First-principles data

## monoclinic ordered V3Sb0.2P12.8 in C2
DFT-HSE06 results
calculated band gap: 0.34 eV

## orthorhombic Ca4Ag3Zn in Pmm2
DFT-r2SCAN results
surface energy of the lowest termination of the easiest face: 0.65 J/m²

## brownmillerite-type Ca2Al2O5
HSE06 with spin-orbit coupling where it matters, at 300 K results
density-of-states mass of the electrons in HSE06: 0.48 mₑ

## Zr5CdBi3 in P63/mcm
DFT-r2SCAN results
volume: 22.9 Å³/atom

## Zr3TiO8 in I-42m, (001) surface
band alignment (HSE06, as a correction to r²SCAN) results
remark: about 0.5 eV less on a face of like energy
barrier for holes from GaAs by HSE06: 3.40 eV

## ZrCuGa2 in P4/mmm
DFT-r2SCAN results
volume: 16.0 Å³/atom

## (201)-oriented tetragonal Ta2Au surface in P42/mnm
DFT-r2SCAN results
surface energy: 2.56 J/m2

## orthorhombic Hf3Co2Si3 in Cmcm
DFT-r2SCAN results
calculated band gap: 0.00 eV